Computed values

Within r2SCAN, BeSiN2 (Pmc21) is found to have a magnetic moment of 0.00 μB/atom.

Within r2SCAN, Au3BO4 (C2) is found to have a magnetic moment of 0.00 μB/atom.

Sc2GaN3 (Pmn21) was studied in r2SCAN, where its magnetic moment equals 0.00 μB/atom.

Within r2SCAN+rVV10, Mg2Sc2O5 (Cmcm) is found to have a magnetic moment of 0.00 μB/atom.

Within r2SCAN, LaMn6Te8 (Fm-3m) (remark: the magnetic order is undecided) is found to have a magnetic moment of 1.27 μB/atom.

MgVCrCuZnSn (R-3m) was studied in r2SCAN, where its magnetic moment equals 0.00 μB/atom.

Ge3Te2Se (P-3m1) was studied in r2SCAN+rVV10, where its magnetic moment equals 0.00 μB/atom.

Within r2SCAN, TiSnSi (P21/m) is found to have a magnetic moment of 0.00 μB/atom.

CaRu2Se5 (P-1) was studied in r2SCAN, where its magnetic moment equals 0.00 μB/atom.

Within r2SCAN, HfMo2O5 (C2/m) (remark: the magnetic order is undecided) is found to have a magnetic moment of 0.07 μB/atom.

PtSO4 (P42/m) was studied in HSEsol, where its magnetic moment equals 0.00 μB/atom.

Within r2SCAN, Co3SnSi (P4/nmm) (remark: the magnetic order is undecided) is found to have a magnetic moment of 0.85 μB/atom.